r2SCAN meta-GGA run on alpha-quartz germanium(IV) oxide (P3₁21), V_{Ge}-Hᵢ, charge -3, C1 symmetry, atom: the defect's H, with 1 O as neighbours finished: distance H···O (to the nearest acceptor that the O-H faces) = 1.5 Å, distance O···O (to the nearest acceptor that the O-H faces) = 2.55 Å, angle O-H···O (to the nearest acceptor that the O-H faces) = 178 degrees